DFT results

Fe2As (iron arsenide) [P4/nmm], (100) surface, t_film = 8.9 Å by PBEsol => density of electronic states g(E) within roughly 0.2 eV on either side of the Fermi level 0.964 states/eV per atom, near-E_F spin polarization -30.46 %, maximum spin magnetic moment on a single atom 2.549 μB